First-principles data

Calculations on C₂H₄O₂SSe [No. 7] (pressure: 6 GPa) with RS-DDH yield a theoretical minimum direct energy gap of 5.114 eV. With PET-MAD-S 1.6 (machine-learned potential), we obtain for BiSbO₄ [No. 141] (fixed BiVO₄ cell) a GH of 30.40 GPa, a Hill Young's modulus EH of 86.66 GPa, an elastic constant C11 of 312.0 GPa, an elastic constant C12 of 99.24 GPa, an elastic constant C13 of 144.3 GPa and an elastic constant C33 of 358.5 GPa. Calculations on Ta₅Al₃ [No. 140] with PET-MAD-S 1.6 (machine-learned potential) yield an elastic constant C44 of 56.02 GPa, a ν_VRH of 0.290, an aggregate compressional wave velocity VP of 4.803 km/s, a S-wave velocity of the polycrystalline material of 2.610 km/s and a θD from elastic constants of 338.0 K. Calculations on ordered NiGe₁.₅Si₀.₅ [No. 39] (pressure: 6 GPa) with r2SCAN yield a distance from germanium to the furthest atom in its first coordination sphere of 3.088 Å and a volume strain εV of -4.128 %. Calculations on Ti₃Co₅Al₂ [No. 123] with PBEsol yield a near-Fermi-level density of states (DOS, window half-width ≈ 0.2 eV) of 0.755 states/eV per atom, a spin polarization around the Fermi energy of 12.46 % and a highest spin magnetic moment among all atomic sites of 0.932 μB. Calculations on ordered HgSe₀.₅Te₀.₅ [No. 5] with r2SCAN yield a formation energy from the elements of -0.21 eV atom⁻¹. Calculations on Y2Ni3ZnGe4 [P-4m2] (at 12 GPa) with N12 yield a near-Fermi-level density of states (DOS, window half-width ≈ 0.2 eV) of 0.334 states/eV per atom. With GW (G₀W₀@r²SCAN), we obtain for Bi₃SbSe₂Te₄ [No. 6] (+1% isotropic strain within the (010) plane) a theoretical minimum direct energy gap of 0.644 eV. Calculations on C₂₀H₁₃Br₂P [No. 2] with r²SCAN+D3(BJ) (remark: doubtful: the cell isn't fully relaxed) yield a hole effective mass (harmonic mean over directions) of 6.111 m_0. With PBEsol, we obtain for Ge₃Si₄C₃ [No. 160] (pressure: 6 GPa) a volume per atom of 14.0 Å^3/atom. Calculations on Rh₃NiGa₂ [No. 164] (-2% uniaxial strain parallel to [1-100]) with MACE-MPA-0 (machine-learned potential) yield a ΔE vs. the undeformed cell of 2.778 meV per atom and an applied uniaxial stress (σ > 0 for tension) of -3.488 GPa. Calculations on ordered Mg₀.₇₅Hg₀.₂₅TiN₂ [No. 1] with PBEsol yield a formation energy from the elements of -1.15 eV atom⁻¹.